{"formula": "o-ZrO2 (Pca2₁, polar)", "case": "(011) film, biaxial strain ε = -3%, uniform switching, oxygen passing through the cation planes via the Pbcm structure", "xc": "r2SCAN+rVV10", "transition-state cell volume normalized per cation site [Å^3]": 32.25, "calculated E_gap (at the transition state) [eV]": 4.61}
{"formula": "interstitial H near the interface of SiO2 on Si(111)", "case": "5.2 Å into the amorphous SiO2 from interface 1, bonded to 1 H at charge +1, bonded to 1 H at charge -1", "xc": "DFT-r2SCAN", "remark": "one site in one model; its rebonding leaves an atom further out short of a bond; the defect moves or rebonds away from this site; the same calculation in HSE06 missed its lab check", "disproportionation energy U_eff for 2 D^q → D^(q+1) + D^(q−1), q = 0 [eV]": 0.75}
{"formula": "F diffusion along the Σ11 (113)[1-10] symmetric tilt grain boundary in bcc W", "xc": "RPBE", "remark": "the same calculation in r2SCAN missed its lab check", "E_segr vs the solute in its ground-state site in bulk W (<0 = bound) [eV]": -3.20}
{"formula": "ordered Mg0.125Zn0.875Se", "sg": "F-43m", "case": "bismuth-for-selenium substitution, ordered alloy, 16e site, 4 Zn neighbours at a mean 2.47 Å", "xc": "DFT-r2SCAN", "minimum Bi–Zn interatomic distance in charge state +1 [angstrom]": 2.63, "magnitude of the Bi displacement from its lattice site for defect charge +1 [angstrom]": 0.05, "minimum Bi–Zn interatomic distance in charge state 0 [angstrom]": 2.61, "magnitude of the Bi displacement from its lattice site for defect charge 0 [angstrom]": 0.06, "minimum Bi–Zn interatomic distance in charge state -1 [angstrom]": 2.56, "magnitude of the Bi displacement from its lattice site for defect charge -1 [angstrom]": 0.01}
{"formula": "amorphous InGaZnO_x (In/Ga/Zn molar ratio 2/3/1)", "case": "O atom (neighbours In at 2.08 Å (which has 5 O), In at 2.08 Å (6 O), Zn at 2.15 Å (5 O), In at 2.50 Å (5 O); 3.76 Å from the defect) at an O vacancy (charge 0; the missing O was bonded to 3 In and 1 Ga; nearest metals In at 1.7 Å, In at 2.3 Å, Ga at 2.5 Å, Ga at 2.8 Å and In at 2.8 Å)", "xc": "HSE06 ΔSCF on r2SCAN geometries", "remark": "not checked against measurements; a learned potential made the glass", "E_B(O 1s) − ⟨E_B(O 1s, defect-free film)⟩ [eV]": -0.96}
{"formula": "CH2C(C)CH* splitting into CH2CC* and CH* on the (110) facet of D0₂₃-ZrAl3, Al-terminated", "xc": "harmonic transition-state theory on optB88-vdW//rev-vdW-DF2", "remark": "the same calculation in rev-vdW-DF2 missed its lab check on barriers", "log10 k_f(200 °C) in s⁻¹": -1.5, "log10 k_f(300 °C) in s⁻¹": 1.3, "log10 k_f(400 °C) in s⁻¹": 3.2, "300 °C reverse rate constant per site at unit coverages, log10(k/s⁻¹)": 3.7}
{"formula": "cubic BAs", "sg": "F-43m", "case": "Be on B's site next to interstitial H, charge 0, Cs symmetry, local vibrational mode: the 5th highest of 5, in a phonon gap", "xc": "DFT-r2SCAN", "proportion of the vibrational mode's kinetic energy localised on the beryllium of the defect": 0.62, "mode kinetic energy fraction on As at 2.19 Å from the defect's Be": 0.10, "KE(As)/KE(mode) for As at 2.10 Å from defect Be (higher ratio of 2 such atoms)": 0.05, "KE(As)/KE(mode) for As at 2.10 Å from defect Be (lower ratio of 2 such atoms)": 0.05, "mode kinetic energy fraction on As at 1.65 Å from the defect's H": 0.04, "proportion of the vibrational mode's kinetic energy localised on the hydrogen of the defect": 0.04}
{"formula": "non-crystalline In-Ga oxide of metal composition In:Ga = 1:5", "case": "O atom (bonded to 3 Ga; 3.77 Å from the defect) at interstitial H (charge -1; as a hydroxyl; nearest metals In at 2.5 Å, Ga at 2.6 Å, Ga at 2.6 Å, In at 3.0 Å and Ga at 3.2 Å)", "xc": "LAK on r2SCAN geometries", "remark": "such values missed their lab check; a learned potential made the glass; metals trap two of the electrons, and in HSE06 such forms are almost never as stable as charge +1", "¹⁷O quadrupolar coupling constant C_Q [MHz]": 6.59}
{"formula": "2H-MoSe2 (P63/mmc) with Br on 1% of the Se sites (3.2×10²⁰ cm⁻³)", "case": "bulk layered crystal, periodic array of neutral dopants, at the undoped r2SCAN+rVV10 lattice, no spin-orbit coupling", "xc": "r2SCAN on r2SCAN+rVV10 geometries", "remark": "not checked against measurements", "retained spectral weight (unfolded band, Fermi surface) [%]": 78, "Br-projected weight of the band at E_F [%]": 1.1, "wavefunction weight of the undoped band on the replaced atom at k_F [%]": 0.2}
{"formula": "pristine Cu2O(111)", "case": "C atom (in C11H19O2; bonded to 3 H and C; one of 6 alike) of reacted 2,2,6,6-tetramethyl-3,5-heptanedione (enol) (split into C11H19O2 (on Cu) and H (on O)), at a coverage of 0.81/nm²", "xc": "r2SCAN on r2SCAN+rVV10 geometries", "remark": "another termination may be more stable; the surface is metastable, as it has a lower form; includes a rearrangement of the slab; other products may be lower", "ground-state partial charge on C from Bader analysis [e]": -0.03, "Bader charge on core-ionised C, counting the hole's positive charge [e]": -1.12, "adsorbate Bader electron gain in the core-hole state (overstates charge transfer)": 0.14, "peak-to-peak variation of the initial-state carbon 1s shift among like atoms [eV]": 0.26}
{"formula": "glassy Al3O3N", "case": "reaction Al-N + NH3 → Al-NH2 + H-N of one molecule with one Al-N bond, local environment of one typical 1.91 Å bond: 1 O and 3 N around the attacked Al, 4 Al around the leaving N, whose remaining bonds make 87°, 113° and 114° with that bond", "xc": "r2SCAN+rVV10", "remark": "this method missed its lab check on reaction energies; a learned potential made the glass; other bonds change too; the search is unsure in glasses with a metal; the attacked bond doesn't fully break", "change in Gibbs free energy on reaction at 1 bar per gaseous species and 25 °C [eV]": 2.46, "change in Gibbs free energy on reaction at 1 bar per gaseous species and 400 °C [eV]": 3.12, "change in Gibbs free energy on reaction at 1 bar per gaseous species and 900 °C [eV]": 3.95}
{"formula": "a shorted capacitor of wurtzite Al0.67Sc0.33N (0001) between Mo(110) electrodes", "case": "8 cation planes thick, ordered alloy with zigzag chains of the rarer cation, bcc Mo strained to fit the film, abrupt single-domain model, with W in place of the metal of the electrode's first plane at its top interface, polarized away from the top interface", "xc": "RPBE on r2SCAN+rVV10 geometries", "remark": "not checked against measurements", "out-of-plane electric field E_z inside the film (negative if antiparallel to P) [MV/cm]": 2.3}
{"formula": "(101)-oriented α-cristobalite SiO2 with a single-silanol surface concentration of 4.9 × 10¹⁴ cm⁻²", "case": "C atom (in C5H12CuNO; bonded to 2 H, N and C) of the adsorbed product of the step O-H* + Cu(dmap)2 → O-Cu(dmap)* + Hdmap (dmap = 1-dimethylamino-2-propoxo), at a coverage of 0.61/nm²", "xc": "HSE06 ΔSCF on r2SCAN+rVV10 geometries", "remark": "its lab check passed, but had no case like this; the product may have lower forms", "BE(C 1s) relative to E_vac of the surface prior to adsorption (single-line experimental calibration) [eV]": 291.97}
{"formula": "F-Si(100) surface (2×1, 1 F on each dimer atom)", "case": "etch step (*Si)2CF2 → the surface without it + CF2(g) (CF2 leaving; once the site has reacted with 1 F2; C in place of the reacting Si atom), simulation cell of 1.18 nm²", "xc": "rev-vdW-DF2//r2SCAN+rVV10", "remark": "r2SCAN+rVV10 missed its lab check on barriers; no saddle was found", "reaction barrier [eV]": 3.24}
{"formula": "Si vacancy near the interface of a SiO2 layer on 4H-SiC(11-20)", "case": "distance to interface 1: 5.3 Å, within 4H-SiC, site coordination: 4 C", "xc": "HISS", "remark": "one site in one model; the same calculation in HSE06 missed its lab check", "ε(-1/-2) − E_VBM, 4H-SiC [eV]": 2.84, "ε(-2/-3) − E_VBM, 4H-SiC [eV]": 3.18}
{"formula": "InGaAs2", "case": "recoiling In atom, CuAu-ordered zinc blende structure, bonded to 4 As, 144-atom cell at 0 K, kicked about 3° off [111], 2° from pointing at a bonded neighbour, on a line that passes 0.1 Å from the As atom 2.6 Å ahead", "xc": "r2SCAN molecular dynamics", "remark": "not checked against measurements", "E_d (any lasting lattice damage) [eV]": 10.4, "displacement threshold energy E_d for creating a Frenkel pair of any atom [eV]": 10.4}
{"formula": "Ge(100)-(2×1), with one H on each dimer atom, after adsorbing 4.7 HCl per nm²", "case": "removal of one surface atom as GeCl4(g), 1.28 nm² cell", "xc": "RPBE//r2SCAN+rVV10", "remark": "not checked against measurements; a rebuilt layer, which a real surface needn't reach; an upper bound", "E_removal (easiest site found, any ligands from the surface) [eV]": 1.46}
{"formula": "amorphous InGaZnO_x (In/Ga/Zn molar ratio 2/1/3)", "case": "Ga atom (bonded to 4 O; 3.99 Å from the defect) at an O vacancy holding two H (charge +2; as one H on metal and a hydroxyl; the missing O was bonded to 2 In and 2 Zn; nearest metals In at 2.1 Å, In at 2.2 Å, Zn at 2.6 Å, Zn at 3.1 Å and Zn at 3.2 Å)", "xc": "LAK on r2SCAN geometries", "remark": "such values missed their lab check; a learned potential made the glass", "⁷¹Ga NMR quadrupolar coupling parameter C_Q [MHz]": -15.6}
{"formula": "gaseous WF6(thf)", "case": "name: hexafluoro(tetrahydrofuran)tungsten", "xc": "ωB97M-V//ωB97X-D3(BJ)", "negative of the cation's reorganisation energy from the neutral geometry (cation fragments into a loose complex) [eV]": -1.59, "anion ΔE_relax (neutral geometry → loosely bound fragments) [eV]": -1.25}
{"formula": "*Hf(NH3)Br2 → *Hf(NH2)Br2 + *H on the Hf/N-terminated HfN(100) facet", "xc": "RPBE//rev-vdW-DF2", "remark": "the barrier may be too low, as DFT didn't follow the whole path", "activation energy from the adsorbed reactant [eV]": 0.68}
{"formula": "hydroxyl-covered m-HfO2(-111) with terminal OH at 2.3/nm², bridging OH at 2.3/nm² and H2O at 2.3/nm²", "case": "O atom (bonded to C, and to Hf of the surface) of intact adsorbed Mo(CO)6, at a coverage of 0.76/nm²", "xc": "HSE06 ΔSCF on r2SCAN+rVV10 geometries", "remark": "its lab check passed, but had no case like this", "BE(O 1s) relative to E_vac of the surface prior to adsorption (single-line experimental calibration) [eV]": 539.29, "O 1s core-level shift with respect to the substrate line [eV]": 4.57}
{"formula": "amorphous InGaZnO_x (In/Ga/Zn molar ratio 3/1/1)", "case": "Ga atom (bonded to 5 O at 1.89 to 2.03 Å), non-defective cell, melt-quench realization 6", "xc": "r2SCAN with semicore states", "remark": "such values missed their lab check; a learned potential made the glass", "⁷¹Ga NMR quadrupolar coupling parameter C_Q [MHz]": 19.6}
{"formula": "bare MgO(100) surface", "case": "one impact of a neutral 50 eV Ar atom, incident along the normal, aimed at a point 0.1 Å from the highest Mg atom, on a line that passes 0.10 Å from Mg at the top and 0.09 Å from O 2.1 Å below the top, slab at 0 K, depths below the host's highest atom, negative above it", "xc": "r2SCAN molecular dynamics", "remark": "one trajectory, not a mean", "ΔE_pot at 242.7 fs [eV]": 13.22, "ΔE_pot at 325.7 fs [eV]": 11.61}
{"formula": "non-crystalline In-Zn oxide of metal composition In:Zn = 1:2", "case": "O atom (bonded to 4 Zn; 3.17 Å from the defect) at an O vacancy (charge +2; the missing O was bonded to 1 In and 3 Zn; nearest metals Zn at 2.3 Å, In at 2.4 Å, Zn at 2.8 Å, Zn at 2.9 Å and Zn at 3.0 Å)", "xc": "DFT-r2SCAN", "remark": "not checked against measurements; a learned potential made the glass; without the cell's charged background, about 0.2 eV higher per unit of positive charge; with the core hole its sign may differ", "ΔE_B(O 1s, initial state) with respect to the pristine-film O average [eV]": 0.29, "O 1s binding energy shift in the initial-state approximation, relative to the same atom without the defect [eV]": 0.55}
{"formula": "zinc-blende GeSi", "sg": "F-43m", "case": "Zr on Ge's site, ordered model, neutral, Zr relaxed off the site", "xc": "HSE06 (partly with r2SCAN force constants) + T-matrix", "remark": "not checked against measurements; from a small supercell, whose images affect the defect strongly; the real, disordered material conducts heat much less well", "first (lowest) phonon-scattering resonance frequency, from phase shifts, whether sharp or broad [THz]": 2.4}
{"formula": "alpha-aluminum(III) oxide", "case": "silicon-for-aluminum substitution adjacent to a magnesium-for-aluminum substitution, charge -1, spin 1/2, about C1 symmetry, nucleus: O with 1 Si at 1.73 Å and 3 Al at 1.89 to 2.09 Å, 1.73 Å from the atom with the most spin", "xc": "DFT-HSE06", "remark": "this charge is never the stable one; the sign means little, as η is near 1", "C_Q(¹⁷O) [MHz]": -2.84, "EFG asymmetry parameter η": 0.91}
{"formula": "wurtzite GaN", "sg": "P63mc", "case": "Ca on Ga's site next to F on N's site, charge 0, spin 1/2, about C1 symmetry, nucleus: F with 2 Ga at 1.96 to 1.98 Å and 1 Ca at 2.18 Å, part of the defect, 2.65 Å from the atom with the most spin", "xc": "DFT-HSE06", "remark": "this charge is never the stable one", "integrated spin magnetization in the atom's Voronoi volume [electrons]": 0.109, "s-projected spin magnetization within the atom's PAW sphere [electrons]": 0.008, "atomic p spin population ρ_p (PAW sphere) [electrons]": 0.031}
{"formula": "N vacancy near the interface of SiO2 on Si3N4 (model 2)", "case": "6.3 Å deep in the a-Si3N4 layer measured from interface 2, bonded to 3 Si", "xc": "DFT-HSE06", "remark": "one site in one model; this method missed its lab check", "isotropic hyperfine coupling constant A_iso of the 29Si nucleus with the most spin density, charge state 0 [MHz]": -1033.5}
{"formula": "amorphous InGaZnO_x (In/Ga/Zn molar ratio 4/1/1)", "case": "Ga atom (bonded to 4 O; 3.76 Å from the defect) at an O vacancy holding two H (charge 0; as two H on metals; the missing O was bonded to 3 In and 1 Zn; nearest metals In at 2.2 Å, Zn at 2.2 Å, In at 2.3 Å, In at 2.5 Å and Ga at 3.2 Å)", "xc": "HSE06 on r2SCAN geometries", "remark": "such values missed their lab check; a learned potential made the glass", "⁷¹Ga NMR quadrupolar coupling parameter C_Q [MHz]": 22.2}
{"formula": "bixbyite diindium trioxide", "sg": "Ia-3", "case": "indium vacancy adjacent to a nitrogen-for-oxygen substitution, charge +1, spin 1/2, on the In site with 6 O at a mean 2.19 Å, about C1 symmetry, nucleus: In with 6 O at 2.12 to 2.30 Å, 3.04 Å from the atom with the most spin", "xc": "DD-PBE0 on HSE06 geometries", "remark": "this charge is never the stable one; the isotropic part lacks core polarization", "isotropic hyperfine coupling constant a_iso for ¹¹⁵In [MHz]": 126, "anisotropic ¹¹⁵In hyperfine interaction constant b (A∥ = a + 2b) [MHz]": 5.68}
{"formula": "N(CH3)2 elimination from surface-bound Mo(N(CH3)2)4, giving adsorbed Mo(N(CH3)2)3 and adsorbed N(CH3)2, on Mo(110) with 14.3 Zn atoms/nm² preadsorbed", "case": "in-plane cell area 1.75 nm²", "xc": "rev-vdW-DF2", "remark": "DFT didn't follow the whole path", "stretched Mo-N bond length in the TS geometry (bond breaking) [angstrom]": 2.95, "transition-state imaginary-mode wavenumber with immobile slab atoms, sign dropped [cm-1]": 51, "Bader charge on the adsorbate in the transition state (net) [e]": -0.46, "ΔE_ZPE‡ for the forward reaction [eV]": 0.01}
{"formula": "amorphous In-Ga oxide (In:Ga = 3:1)", "case": "O atom (bonded to 1 In and 2 Ga; 2.84 Å from the defect) at an O vacancy with one H 3.6 Å away (charge -1; as H on metal; the missing O was bonded to 3 In and 1 Ga; the metals nearest to the vacant site are Ga at 1.3 Å, In at 1.7 Å, In at 2.6 Å, In at 2.6 Å and In at 3.7 Å)", "xc": "DFT-r2SCAN", "remark": "not checked against measurements; a learned potential made the glass; metals trap two of the electrons, and in HSE06 such forms are almost never as stable as charge +1; without the cell's charged background, about 0.2 eV higher per unit of positive charge; with the core hole its sign may differ", "ΔE_B(O 1s, initial state) with respect to the pristine-film O average [eV]": 0.28, "O 1s binding energy shift in the initial-state approximation, relative to the same atom without the defect [eV]": -0.06}